First-principles data

1. Cs₂Ag₂TiTe₄ (P4₂/mcm, No. 132): HSE calculated smallest direct gap 2.005 eV
2. CdZn2Se3 (P3m1): HSE06@PBE calculated smallest direct gap 1.845 eV
3. Y₃In₂GaN₆ (P4mm, No. 99): HSE03 calculated smallest direct gap 1.250 eV
4. rock-salt GaN (Fm-3m): GGA-PBEsol calculated smallest direct gap 2.789 eV [measured: GaN (wurtzite, P63mc): band gap = 3.4 eV (at Γ)]
5. GeSiN₂O (P2₁, No. 4), uniaxial [010] strain of +2%: GGA-PBEsol calculated smallest direct gap 3.594 eV
6. diamond cubic Si (Fd-3m): PBE0 calculated smallest direct gap 3.936 eV [measured: smallest direct gap = 3.35 eV (crystalline silicon, E0' transition)]
7. ordered MgSe₀.₅S₀.₅ (P4̄m2, No. 115): r2SCAN+rVV10 calculated smallest direct gap 3.433 eV
8. potassium peroxide (P6̄2m, No. 189): HSE06@PBE calculated smallest direct gap 4.223 eV